DFT results

K2BaThS4 (space group P2/m, monoclinic); HSE; computed least direct gap 3.20 eV; computed band gap with spin-orbit coupling 3.17 eV; computed least direct gap with spin-orbit coupling 3.17 eV
Fr2MnCl5 (space group I4mm); HSE; computed least direct gap 2.32 eV; computed band gap with spin-orbit coupling 2.02 eV